## tetragonal HfSc2Zn3 in #123
PET-OMat-S (machine-learned potential) results
C44: 67.20 GPa
Poisson's ratio νH in the Hill approximation: 0.289
longitudinal wave velocity of the polycrystalline aggregate: 4.525 km/s
transverse sound velocity vt of the polycrystalline aggregate: 2.465 km/s
Debye temperature ΘD from the average sound velocity: 309.3 K

## rhombohedral Co3Zn4 in #166, in the Ir3Zn4 lattice
GGA-PBEsol results
remark: doubtful: a control may not isolate what it is meant to, or may not be quite as described
C44: 8.65 GPa
max. atomic spin moment ms: 1.422 μB

## hexagonal chromium titanium aluminum carbide in #194
HSE results
remark: doubtful
C44: 95.40 GPa
Poisson's ratio νH in the Hill approximation: 0.212
longitudinal wave velocity of the polycrystalline aggregate: 8.048 km/s
transverse sound velocity vt of the polycrystalline aggregate: 4.867 km/s
Debye temperature ΘD from the average sound velocity: 709.5 K

## tetragonal Sr2PtAuGa12 in #139, in the Sr2PtAuAl12 lattice
PET-OMAD-S (machine-learned potential) results
C44: 24.62 GPa
Poisson's ratio νH in the Hill approximation: 0.341
longitudinal wave velocity of the polycrystalline aggregate: 3.361 km/s
transverse sound velocity vt of the polycrystalline aggregate: 1.649 km/s
Debye temperature ΘD from the average sound velocity: 203.2 K

## Sr2TaPt4Si3 in P-4m2
PET-OMat-S (machine-learned potential) results
C44: 55.01 GPa
Poisson's ratio νH in the Hill approximation: 0.373
longitudinal wave velocity of the polycrystalline aggregate: 3.927 km/s
transverse sound velocity vt of the polycrystalline aggregate: 1.769 km/s
Debye temperature ΘD from the average sound velocity: 221.7 K

## tetragonal MnNi5Fe2 in #139
PET-OMat-S (machine-learned potential) results
C44: 123.8 GPa
Poisson's ratio νH in the Hill approximation: 0.285
longitudinal wave velocity of the polycrystalline aggregate: 5.765 km/s
transverse sound velocity vt of the polycrystalline aggregate: 3.163 km/s
Debye temperature ΘD from the average sound velocity: 468.8 K

## hexagonal TiNb2AlC2 in #194
PET-OMAD-S (machine-learned potential) results
C44: 135.8 GPa
Poisson's ratio νH in the Hill approximation: 0.227
longitudinal wave velocity of the polycrystalline aggregate: 7.337 km/s
transverse sound velocity vt of the polycrystalline aggregate: 4.360 km/s
Debye temperature ΘD from the average sound velocity: 613.3 K

## tetragonal Mg4Pt3Zn in #123
PET-OMat-S (machine-learned potential) results
C44: 69.44 GPa
Poisson's ratio νH in the Hill approximation: 0.315
longitudinal wave velocity of the polycrystalline aggregate: 4.076 km/s
transverse sound velocity vt of the polycrystalline aggregate: 2.119 km/s
Debye temperature ΘD from the average sound velocity: 278.8 K